DFT results

compound  space group  functional  result
glaserite K3NaS2O8  -  r2SCAN meta-GGA  K 3p orbital occupancy per atom 6.0; occupied K 3p band centre relative to the VBM -11.11 eV; S 3p orbital occupancy per atom 1.2; occupied S 3p band centre relative to the VBM -5.75 eV; O 2p orbital occupancy per atom 5.0; occupied O 2p band centre relative to the VBM -2.46 eV
Tl4SBrF  P21/m  r2SCAN+rVV10  Tl 6s orbital occupancy per atom 1.7; occupied Tl 6s band centre relative to the VBM -4.47 eV; Tl 6p orbital occupancy per atom 0.8; occupied Tl 6p band centre relative to the VBM -3.37 eV; S 3p orbital occupancy per atom 4.6; occupied S 3p band centre relative to the VBM -1.71 eV